DFT results

Task: estimate the PET-MAD (a learned potential) result for atomic oxygen on the Re monolayer supported on Pd/Pt(111).
Answer: O adsorption energy at 1/4 ML -4.81 eV, O adsorption energy from 1/4 to 1/2 ML -4.53 eV, O adsorption energy from 1/2 to 1 ML -3.89 eV and upright O vibration at 1/4 ML 492 cm⁻¹

Task: estimate the PET-MAD (a learned potential) result for O/Rh/Rh/Ru(0001) at -2% strain.
Answer: O adsorption energy at 1/4 ML -2.86 eV, O adsorption energy from 1/4 to 1/2 ML -2.38 eV, O adsorption energy from 1/2 to 1 ML -1.10 eV and upright O vibration at 1/4 ML 526 cm⁻¹

Q: What does a tunnelling model on r²SCAN (our DFT code, on VASP's structure) give for B for Si in plane 2 (site 2, with 1 Ti and 3 Si as neighbours) at a contact of amorphous Ti0.50Si0.50 on Si, sample 16?
A: The log10 of the contact resistivity in Ω cm² is -9.11.

Task: estimate the PET-MAD (a learned potential) result for Si hopping along Si⁰-C(for Si²⁺)-O at a Si(001)/SiO2 interface, model B (entry 46: Si-Si 2.34 Å, Si-O-Si 150°) at +1.4% strain.
Answer: energy change in the hop 0.854 eV and migration barrier 3.44 eV

Task: estimate the kinetic Monte Carlo on r²SCAN (VASP) result for the oxygen adlayer formed by exposing W(110) to 1000 langmuirs of O2 at 350 K.
Answer: oxygen coverage 1 ML

Q: What does OrbMol (a learned potential, on PBE0 structures) give for the 2HF + H3Si-OSiH3 reaction?
A: The barrier is 0.148 eV and the reaction energy is -0.204 eV.

Q: What does r²SCAN (VASP, relaxed) give for B_Ge at the a-Ti0.62(Si,Ge)0.38/Si0.5Ge0.5 contact (plane 2, site 3, 2 Ge + 2 Si neighbours, sample 1)?
A: The segregation energy from the bulk is 0.439 eV, the shift of the electron barrier is 0.321 eV and the volume added by the dopant is -11.5 Å³.

Task: estimate the PET-MAD (a learned potential, grain ang: 19, relaxed ang: 15) result for a Σ3(111) twin boundary in Ir with B occupying interstitial position 1.
Answer: segregation energy per defect -0.673 eV, boundary energy -1.63 J/m² and excess volume 1.05 Å

Q: What does r²SCAN (VASP, relaxed, spin orbit: False) give for the tin impurity occupying silicon site 1 in plane 3, surrounded by 4 Si, at an amorphous Hf0.50Si0.50 contact on silicon (sample 4)?
A: The segregation energy from the bulk is 0.00657 eV, the shift of the electron barrier is -0.0423 eV and the volume added by the dopant is 6.70 Å³.

Task: estimate the HSE06+SOC result for an amorphous Ni0.50Si0.50 contact on Si (sample 3) with P in place of the Si atom at site 10 in the film (adjacent to 7 Ni and 2 Si).
Answer: segregation energy from the bulk -0.184 eV and shift of the electron barrier -0.0592 eV

Q: What does r²SCAN (VASP, relaxed) give for P_Ge at the a-Ti0.33(Si,Ge)0.67/Si0.5Ge0.5 contact (plane 2, site 3, 1 Ge + 3 Si neighbours, sample 3)?
A: The segregation energy from the bulk is -0.73 eV, the shift of the electron barrier is -0.584 eV and the volume added by the dopant is -4.93 Å³.

Task: estimate the r²SCAN (our DFT code, on a learned potential's structure) result for the second structure of the Σ13(320) grain boundary in Mo with substitutional S at both the loose site and the tight site.
Answer: specific resistance 1.317 fΩ m²

Q: What does PET-MAD (a learned potential) give for a Σ5(310) GB in Cu with S substituted at the compressed site (3× supercell)?
A: The segregation energy per defect is -0.757 eV and the excess volume is 0.502 Å.

Q: What does PET-MAD (a learned potential) give for the -0.5%-strained Al/Ru/Pt(111) surface (one Al layer) with adsorbed oxygen?
A: The O adsorption energy at 1/4 ML is -5.36 eV, the O adsorption energy from 1/4 to 1/2 ML is -5.41 eV, the O adsorption energy from 1/2 to 1 ML is -6.19 eV and the upright O vibration at 1/4 ML is 407 cm⁻¹.

Q: What does PET-MAD (a learned potential) give for the +6%-strained Pt/Rh/Ru(0001) surface (one Pt layer) with adsorbed oxygen?
A: The O adsorption energy at 1/4 ML is -2.15 eV, the O adsorption energy from 1/4 to 1/2 ML is -1.58 eV, the O adsorption energy from 1/2 to 1 ML is -0.502 eV and the upright O vibration at 1/4 ML is 390 cm⁻¹.

Q: What does r²SCAN (VASP, free layers: 2, k points: 12, layers: 4) give for oxygen on Be(0001) at -0.8% strain?
A: The O adsorption energy at 1/4 ML is -3.96 eV, the O adsorption energy from 1/4 to 1/2 ML is -3.79 eV, the O adsorption energy from 1/2 to 1 ML is -1.46 eV and the upright O vibration at 1/4 ML is 510 cm⁻¹.

Task: estimate the LDA (CP2K, on a learned potential's structure) result for a vacancy-containing (31-40) GB in Ru (tight site vacant).
Answer: specific resistance 0.7984 fΩ m²

Q: What does DFT (r2SCAN) give for Cu Σ3(112) GB + V_Cu (loose site, 2× cell)?
A: The segregation energy per defect is -0.141 eV, the boundary energy is 1.21 J/m² and the excess volume is 0.432 Å.

Q: What does r²SCAN (our DFT code) give for oxygen on a monolayer of Cu on Ir(111)?
A: The O adsorption energy at 1/4 ML is -2.28 eV, the O adsorption energy from 1/4 to 1/2 ML is -1.21 eV, the O adsorption energy from 1/2 to 1 ML is 0.164 eV, the change in work function at 1/4 ML is 0.86 eV and the upright O vibration at 1/4 ML is 427 cm⁻¹.

Q: What does a tunnelling model on r²SCAN (VASP, relaxed) give for As-doped a-Ti0.33(Si,Ge)0.67/Si0.5Ge0.5 contact sample 4 (dopant on Si site 1, plane 5, coordination: 1 Ge + 3 Si)?
A: The log10 of the contact resistivity in Ω cm² is -9.54.

Task: estimate the PET-MAD (a learned potential) result for a 2-fold supercell of the copper Σ3(112) grain boundary containing interstitial oxygen at position 1.
Answer: segregation energy per defect -0.819 eV and excess volume 0.449 Å

Q: What does LDA (CP2K, on a learned potential's structure) give for the W Σ5(310) grain boundary with H at interstitial site 1?
A: The specific resistance is 1.145 fΩ m².

Task: estimate the PET-MAD (a learned potential) result for O/Pb(111) (ε = +1%).
Answer: O adsorption energy at 1/4 ML -2.41 eV, O adsorption energy from 1/4 to 1/2 ML -2.50 eV, O adsorption energy from 1/2 to 1 ML -2.72 eV and upright O vibration at 1/4 ML 274 cm⁻¹

Q: What does PET-MAD (a learned potential) give for the oxygen adlayer formed by exposing Zr(0001) to 3 langmuirs of O2 at 300 K?
A: The adsorption energy of the last O atoms is -6.76 eV and the mean O adsorption energy is -6.92 eV.

Task: estimate the kinetic Monte Carlo on PET-MAD (a learned potential) result for oxygen on Rh(111), after 1.5 L of O2 at 200 K.
Answer: oxygen coverage 0.43 ML

Q: What does PET-MAD (a learned potential) give for a Σ3(112) twin boundary in Mo with O occupying interstitial position 1?
A: The segregation energy per defect is -2.18 eV, the boundary energy is -2.27 J/m² and the excess volume is 0.492 Å.

Task: estimate the PET-MAD (a learned potential) result for the Σ3(112) GB of W with P_i at site 1 and H_i at site 3.
Answer: segregation energy per defect -0.979 eV and excess volume 1.28 Å

Task: estimate the LDA (SIESTA, on a learned potential's structure, single-ζ) result for a (10-13) grain boundary in Ru with S substituted at both the large- and small-volume sites.
Answer: specific resistance 0.7231 fΩ m²

Q: What does r²SCAN (VASP, relaxed) give for the indium impurity occupying silicon site 2 in plane 3, surrounded by 4 Si, at an amorphous Ti0.50Si0.50 contact on silicon (sample 10)?
A: The segregation energy from the bulk is -1.09 eV, the shift of the electron barrier is 0.352 eV and the volume added by the dopant is 3.12 Å³.

Q: What does BEEF-vdW (Quantum ESPRESSO) give for O/Os(1 ML)/W(110) (ε = -3%)?
A: The O adsorption energy at 1/4 ML is -2.98 eV, the O adsorption energy from 1/4 to 1/2 ML is -1.79 eV, the O adsorption energy from 1/2 to 1 ML is -1.86 eV, the change in work function at 1/4 ML is 0.00 eV and the upright O vibration at 1/4 ML is 476 cm⁻¹.

Task: estimate the PET-MAD (a learned potential) result for the migration of germanium along the 152° Si(IV)-O-Si(IV) bridge (no. 42) in model G of amorphous SiO2.
Answer: energy change in the hop 0.141 eV and migration barrier 1.38 eV

Task: estimate the DFT (r2SCAN) result for a Σ7 (123) CSL boundary in tungsten with solute S in interstitial void 1.
Answer: segregation energy per defect -3.59 eV and excess volume 0.722 Å